DFT results

RbKCa2Sb2 (space group P4mm) by PBEsol -> calculated bandgap 1.52 eV
rhombohedral zinc metasilicate (ZnSiO3) (space group No. 161) by TASK -> calculated bandgap 5.74 eV
tetragonal Zr2VIn (space group No. 123) by PET-OMat-S (machine-learned potential) -> ΔEf -0.10 eV/atom
rhombohedral Zr2Pt2PbSi (space group No. 160) by LDA (remark: doubtful: it includes the strain energy of another functional's geometry) -> ΔEf -0.90 eV/atom
rhombohedral Zr2CrFe3 (space group No. 166) by r²SCAN (remark: not the ground state; doubtful; without LO-TO splitting) -> highest phonon wavenumber at q = 0 (without LO–TO splitting) 317 cm-1
monoclinic iridium pernitride (IrN2) (space group No. 14), +2.4% (010) biaxial strain by PBEsol -> total energy per atom referenced to zero strain 28.40 meV per atom, mean in-plane stress σ∥ (positive = tensile) 19.83 GPa
monoclinic CsRbBi2F8 (space group No. 5) by r²SCAN -> ΔEf -2.74 eV/atom
trigonal Pb2CdSe3 (space group No. 164) by PBEsol -> mass per unit volume 8.041 g/cc, mean nearest-neighbour distance 2.939 Å, cell length a 4.211 Å, length of lattice vector c 10.27 Å, avg. NN distance at the Cd site (6 neighbors) 2.852 Å